Mo2Bi2O9 in P21/c was studied in r2SCAN+rVV10, where its cohesive energy equals 5.18 eV per atom.

Within DFT (r2SCAN), 9R-RuBaO3 is found to have a cohesive energy of 5.41 eV per atom.

Within DFT (r2SCAN), Nb5Ga3 in I4/mcm is found to have a cohesive energy of 5.50 eV per atom.

Ag2PdO2 in Immm was studied in r2SCAN+rVV10, where its cohesive energy equals 3.64 eV per atom.